Calculated properties

Crystal; Space group; Functional; Result
MgRhP; P-62m, #189; r2SCAN; "zz component of the Mg electric-field-gradient tensor in its principal axis system 0.37 ×10²¹ V/m²; EFG asymmetry (Mg) 0.34; magnitude of the Mg quadrupole coupling constant 1.79 MHz; Mg NQR frequency ν_NQR (highest line) 0.525 MHz; zz component of the Rh electric-field-gradient tensor in its principal axis system -2.47 ×10²¹ V/m²; EFG asymmetry (Rh) 0.42"
InGaS2; I4/mcm, #140; r2SCAN; "average In Bader charge 0.64 e; average Ga Bader charge 1.31 e; average S Bader charge -0.97 e"
Zr2GaAl2; Fdd2, #43; r2SCAN; "Fermi-level DOS projected onto Zr 4d orbitals (per eV per Zr atom) 0.80; Fermi-level DOS projected onto Ga 4s orbitals (per eV per Ga atom) 0.010; Fermi-level DOS projected onto Ga 4p orbitals (per eV per Ga atom) 0.11; Fermi-level DOS projected onto Al 3p orbitals (per eV per Al atom) 0.14"
YSiBO5; P31, #144; r2SCAN; "magnitude of the B quadrupole coupling constant 0.620 MHz; B NQR frequency ν_NQR (highest line) 0.338 MHz"